First-principles data

## SiO2(101) (α-cristobalite, single SiOH: 4.9 nm⁻²), C atom (in a molecule with no bond to the surface; bonded to H, 2 C and Ru; one of 5 alike) of intact adsorbed (2,4-dimethylpentadienyl)(ethylcyclopentadienyl)ruthenium, coverage 0.61 per nm²
r²SCAN on r²SCAN+rVV10 geometries results
net Bader charge of the carbon atom in the ground state: -0.14 e
Bader charge on C in the core-hole state, including the charge of the hole: -1.22 e
change in adsorbate Bader electron population from the ground state to the core-hole state (overestimates electron transfer): 0.05
range of initial-state C 1s core-level shifts among like atoms (max − min): 0.14 eV